DFT results

## scandium orthoaluminate perovskite(100) (space group Pnma, No. 62), 7.8 Å thick film
r2SCAN meta-GGA results
surface energy: 1.85 J/m2

## Mg-Zn compound MgZn4 (space group C2/m, No. 12), neutral Zn on the Mg site, 30-site supercell, μ_Zn at the Zn-rich limit
r2SCAN meta-GGA results
energy of formation: 0.28 eV

## Ca-Ag-Ga compound CaAg2Ga (space group R-3m, No. 166), (10-10) facet, 3.9 Å thick film
r2SCAN+D3(BJ) results
DOS near EF (about ±0.2 eV): 0.436 states/eV per atom

## DyTlSe2 (space group R-3m)
LDA+U results
DOS near EF (about ±0.2 eV): 1.342 states/eV per atom
average Fermi velocity: 1.146 10⁵ m/s
spin polarisation near the Fermi level: -84.48 %
largest atomic spin magnetic moment: 4.647 μ_B

## Cd4HgS3Se2 (space group Imm2), (100) surface, 8.4 Å film
TM results
calculated band-gap energy: 1.46 eV

## CoGe2LaSi (space group Fmm2, No. 42)
r2SCAN meta-GGA results
average volume per atom: 18.0 Å^3/atom

## cesium silver chloride (Cs2AgCl) (space group Cmcm, No. 63), neutral Cs vacancy (7-fold site), simulation box of 40 atoms
mBEEF results
calculated HOMO-LUMO energy gap ΔEHL: 0.000 eV

## Rh-Ga compound Rh2Ga5 (space group P-1, No. 2), neutral B in an interstitial position, 28-site supercell, μ_Ga at the Ga-rich limit
WC results
remark: doubtful: it includes the strain energy of another functional's geometry
energy of formation: 1.96 eV

## BrI2NbO (space group C2/m, No. 12), Mo dopant on a Nb site, 1 out of 6
rVV10 results
calculated max. energy gap near EF: 0.541 eV
calculated HOMO-LUMO energy gap ΔEHL: 0.541 eV

## iridium tin selenide (IrSnSe) (space group P2_1/c, No. 14), (010) facet, 9.5 Å thick film
DFT-LDA results
vacuum work function: 4.69 eV

## TiGeO4 (space group I-4m2)
r2SCAN meta-GGA results
cell parameter a: 3.708 angstrom
c: 9.628 angstrom
crystal density: 4.627 g cm⁻³
mean nearest-neighbor separation: 1.897 angstrom
closest atom–atom distance: 1.889 angstrom

## tin lead titanium oxide (SnPbTi2O6) (space group I4mm, No. 107)
HSE06 hybrid DFT results
average volume per atom: 13.5 Å^3/atom